Formula, Case, Method, Remark, Result
gaseous InMe3(C2H4)⁻, "doublet, anion of: (ethylene)trimethylindium", ωB97X-D3(BJ), -, In Hirshfeld charge 0.45 e; net Hirshfeld charge of each methyl (CH3) ligand -0.34 e; Hirshfeld charge of the ethene ligand -0.43 e; Hirshfeld ρ_s(In) 0.09; spin population (Hirshfeld) of each Me ligand 0.01; Hirshfeld spin population on the ethylene ligand 0.87
gaseous InF3(CO), name: carbonyltrifluoroindium, ωB97X-D3(BJ), -, In Hirshfeld charge 0.84 e; Hirshfeld (stockholder) charge of each F atom -0.35 e; carbonyl ligand Hirshfeld charge q(CO) 0.21 e
gaseous InMe2(OH2), name: aquadimethylindium, ωB97X-D3(BJ), -, In Hirshfeld charge 0.32 e; net Hirshfeld charge of each methyl (CH3) ligand -0.23 e; Hirshfeld charge on the aqua ligand 0.15 e; Hirshfeld ρ_s(In) 0.71; spin population (Hirshfeld) of each Me ligand 0.14; Hirshfeld spin population on the aqua ligand 0.01
gaseous In(iPr)2, name: diisopropylindium, ωB97X-D3(BJ), -, In Hirshfeld charge 0.32 e; Hirshfeld charge on each isopropyl ligand -0.16 e; Hirshfeld ρ_s(In) 0.66; Hirshfeld spin population on each isopropyl ligand 0.17
gaseous In(NMe2)2⁺, "singlet, cation of: bis(dimethylamido)indium", ωB97X-D3(BJ), a ground state's spin is unsure, In Hirshfeld charge 0.90 e; Hirshfeld fragment charge of each dimethylamide ligand 0.05 e
gaseous InMe2(NSi2H6), name: (disilylamido)dimethylindium, ωB97X-D3(BJ), -, In Hirshfeld charge 0.66 e; net Hirshfeld charge of each methyl (CH3) ligand -0.14 e; Hirshfeld charge on the disilylamido ligand -0.37 e
gaseous InMe3(PH3)⁺, "doublet, cation of: trimethyl(phosphine)indium", ωB97X-D3(BJ), -, "In Hirshfeld charge 0.60 e; lowest Hirshfeld charge on a single methyl ligand -0.07 e; q_max (Hirshfeld, single CH3 ligand) 0.20 e; Hirshfeld charge of the phosphine ligand 0.35 e; Hirshfeld ρ_s(In) 0.12; lowest methyl ligand spin population (Hirshfeld) 0.04"
gaseous InH2(hmds), name: (bis(trimethylsilyl)amido)dihydridoindium, ωB97X-D3(BJ), -, In Hirshfeld charge 0.52 e; Hirshfeld charge per terminal H on the central In atom -0.14 e; Hirshfeld charge on the bis(trimethylsilyl)amido ligand -0.24 e
gaseous InMe2(O2CH)⁺, "doublet, cation of: (formato)dimethylindium", ωB97X-D3(BJ), -, "In Hirshfeld charge 0.83 e; lowest Hirshfeld charge on a single methyl ligand 0.05 e; q_max (Hirshfeld, single CH3 ligand) 0.26 e; Hirshfeld charge on the formato ligand -0.14 e; Hirshfeld ρ_s(In) 0.14; lowest methyl ligand spin population (Hirshfeld) 0.09"
gaseous In(CF3)⁻, "doublet, anion of: (trifluoromethyl)indium", ωB97X-D3(BJ), -, In Hirshfeld charge -0.43 e; Hirshfeld (stockholder) charge of the trifluoromethyl moiety -0.57 e; Hirshfeld ρ_s(In) 0.92; Hirshfeld spin population on the CF3 ligand 0.07
gaseous InMe(OMe), name: methoxo(methyl)indium, ωB97X-D3(BJ), -, In Hirshfeld charge 0.47 e; sum of Hirshfeld atomic charges over the CH3 ligand -0.13 e; q_Hirshfeld(OMe) -0.34 e; Hirshfeld ρ_s(In) 0.65; net Hirshfeld spin population (α − β) on Me 0.24; Hirshfeld spin population on the methoxy ligand 0.11
gaseous InMe(hfac)⁻, "singlet, anion of: (hexafluoroacetylacetonato)(methyl)indium", ωB97X-D3(BJ), -, In Hirshfeld charge 0.05 e; sum of Hirshfeld atomic charges over the CH3 ligand -0.37 e; Hirshfeld charge on the hexafluoroacetylacetonato ligand -0.68 e
gaseous InH2(hmds)⁻, "doublet, anion of: (bis(trimethylsilyl)amido)dihydridoindium", ωB97X-D3(BJ), -, In Hirshfeld charge 0.07 e; Hirshfeld charge per terminal H on the central In atom -0.21 e; Hirshfeld charge on the bis(trimethylsilyl)amido ligand -0.67 e; Hirshfeld ρ_s(In) 0.73; integrated spin density per monoatomic H ligand of the central In (Hirshfeld partitioning) 0.07; Hirshfeld spin population on the bis(trimethylsilyl)amido ligand 0.12
gaseous In(SH)2⁻, "singlet, anion of: bis(sulfanyl)indium", ωB97X-D3(BJ), -, In Hirshfeld charge -0.09 e; net charge on each mercapto group from Hirshfeld population analysis -0.46 e
gaseous InMe(OH2)⁺, "doublet, cation of: aqua(methyl)indium", ωB97X-D3(BJ), -, In Hirshfeld charge 0.70 e; sum of Hirshfeld atomic charges over the CH3 ligand 0.07 e; Hirshfeld charge on the aqua ligand 0.23 e; Hirshfeld ρ_s(In) 0.55; net Hirshfeld spin population (α − β) on Me 0.43; Hirshfeld spin population on the aqua ligand 0.02
gaseous InEt2(hmds)⁻, "doublet, anion of: (bis(trimethylsilyl)amido)diethylindium (INCA-1)", ωB97X-D3(BJ), -, In Hirshfeld charge 0.28 e; net charge on each ethyl moiety from Hirshfeld population analysis -0.33 e; Hirshfeld charge on the bis(trimethylsilyl)amido ligand -0.63 e; Hirshfeld ρ_s(In) 0.62; Hirshfeld spin population on each ethyl ligand 0.12; Hirshfeld spin population on the bis(trimethylsilyl)amido ligand 0.15